First-principles data

PBEsol gives LiHF2 (space group R-3m) a calculated minimum direct band gap of 8.325 eV.
vdW-DF-C09 gives CdHgZn₂Te₄ (space group R3m) (+1.5% equibiaxial strain in (0001)) a calculated minimum direct band gap of 0.390 eV.